amorphous InGaZnO4, In atom (neighbours O at 2.09, 2.10, 2.11, 2.11 and 2.18 Å; nearest metal In at 3.05 Å; 2.42 Å from the defect) at an O vacancy (charge +2; the missing O was bonded to 2 In, 1 Ga and 1 Zn; nearest metals Ga at 2.2 Å, Zn at 2.4 Å, In at 2.4 Å, In at 3.0 Å and Zn at 3.4 Å) by r2SCAN ΔSCF (remark: not checked against measurements; a learned potential made the glass; without the cell's charged background, about 0.2 eV higher per unit of positive charge) → core-level In 3d binding-energy shift (relative to its element's mean in the defect-free film) 0.11 eV